First-principles data

Task: estimate the PET-OMAD-S (machine-learned potential) result for Hf2ZrN2 (space group R-3m).
Answer: ΔHf -1.64 eV/atom

Task: estimate the DFT-LDA result for Cd2AsI (space group R-3m).
Answer: ΔHf -0.30 eV/atom

Task: estimate the DFT-LDA result for MoRe3S4Te4 (space group R3m, No. 160).
Answer: ΔHf -0.56 eV/atom

Task: estimate the PBE+D3 result for In3Au2AlSb6 (space group C222, No. 21) (remark: doubtful: it includes the strain energy of another functional's geometry).
Answer: ΔHf 0.02 eV/atom

Task: estimate the DFT-LDA result for ScLaO3 (space group C2/c, No. 15) (remark: doubtful: it includes the strain energy of another functional's geometry).
Answer: ΔHf -3.85 eV/atom

Q: What does PBE+U give for EuFe2Co2Ge2 (space group Pnnm)?
A: The ΔHf is -0.19 eV/atom.

Task: estimate the PBE+D3(BJ) result for CaGe2 (space group Cmmm) (remark: doubtful: it includes the strain energy of another functional's geometry).
Answer: ΔHf -0.43 eV/atom

Task: estimate the DFT (r2SCAN) result for HfZr2N3 (space group P-3m1, No. 164) (remark: doubtful: it includes the strain energy of another functional's geometry).
Answer: ΔHf -1.99 eV/atom

Task: estimate the DFT (r2SCAN) result for Tl2BrI (space group P4/mmm).
Answer: ΔHf -0.94 eV/atom

Task: estimate the DFT (r2SCAN) result for ZnMgSeTe (space group P3m1, No. 156).
Answer: ΔHf -0.88 eV/atom

Task: estimate the optB88-vdW result for MoZr2N3 (space group P-3m1, No. 164).
Answer: ΔHf -1.42 eV/atom

Task: estimate the DFT (PBE) result for BaFe2TiO6 (space group R3) (remark: doubtful: it includes the strain energy of another functional's geometry).
Answer: ΔHf -2.07 eV/atom